{"formula": "gaseous [TaH5]2", "xc": "PBE0-D3(BJ)", "smallest Ta-H interatomic distance, central atom to ligand [Å]": 1.755, "longest Ta–H coordination distance at the Ta center [Å]": 1.922, "intrinsic atomic orbital charge on the central Ta [e]": 1.05, "Bader charge of the central Ta atom [e]": 2.17, "distance between the two central atoms [Å]": 2.872}